CuAu-type LiBi, +2.4% strain applied along the [100] axis | MACE-MPA-0 (machine-learned potential) | lowest zone-center optical phonon frequency (negative if imaginary) 162.4 cm-1
scandium tantalate (ScTaO4) (#115) | DFT (PBEsol) | lowest zone-center optical phonon frequency (negative if imaginary) -119.4 cm-1
KScHf2O6 (#121) | DFT (PBEsol) | lowest zone-center optical phonon frequency (negative if imaginary) -228.8 cm-1 | average electronic part of the relative permittivity 4.864 | static refractive index n(0) averaged over directions 2.205 | linear birefringence (e-ray index minus o-ray index) 0.069
C15 ZrZn2 | DFT (PBEsol) | lowest zone-center optical phonon frequency (negative if imaginary) 100.8 cm-1
ordered WGe0.5Si0.5O4 (#35) | PET-OMat-S (machine-learned potential) | lowest zone-center optical phonon frequency (negative if imaginary) 149.8 cm-1
CuW (P4/mmm) | DFT (PBEsol) | lowest zone-center optical phonon frequency (negative if imaginary) 155.2 cm-1
PtNi3GeSi3 (#6) | DFT (PBE) | lowest zone-center optical phonon frequency (negative if imaginary) 107.9 cm-1
ordered W0.25Mo0.75S1.25Se0.75 (#6), [010]–[001] shear strain: +2.25% | GFN1-xTB (tight binding) (remark: doubtful: it relaxed to a cell whose proportions differ from the given one's by over 8%) | lowest zone-center optical phonon frequency (negative if imaginary) 18.57 cm-1